Calculated properties

We ran rev-vdW-DF2 on GeIn2Te4 [R-3m] and found that its volume is 30 Å³ per atom.
When the zirconium tungsten nitride Zr₄WN₅ [No. 166] is calculated with MS2, the density of states within about 0.2 eV of the Fermi level is 0.398 states/eV per atom.
We ran DFT-PBEsol on La2Co17 [R-3m] and found that its net moment is 1.3 μB per atom.
We ran r²SCAN+D3(BJ) on ZrSeTe [No. 12] and found that its density of states within about 0.2 eV of the Fermi level is 0.079 states/eV per atom and its energy relative to the P1 structure is -5.50 meV/atom.
When Fe3PbTe2 [P63/mmc] is calculated with DFT-HSE06, the net moment is 1.5 μB per atom.
When AgC₄N₃ [No. 46] is calculated with HSE06+D3(BJ), the computed band gap is 4.7 eV.
We ran DFT-PBEsol on Mn₂Ga₃ intermetallic [No. 83] (spins ferromagnetic) and found that its net moment is 1.0 μB per atom.
We ran DFT-HSE06 on MnPd [P4/mmm] (+3% biaxial strain in the (001) plane) (remark: not the ground state) and found that its density of states within about 0.2 eV of the Fermi level is 0.337 states/eV per atom, its spin polarisation near the Fermi level is -20.82 % and its largest spin moment on one atom is 4.376 μB. In the lab, unstrained MnPd (CuAuI type, P4/mmm) shows an ordered moment of 4.4 μB (for Mn, 298 K, neutron diffraction).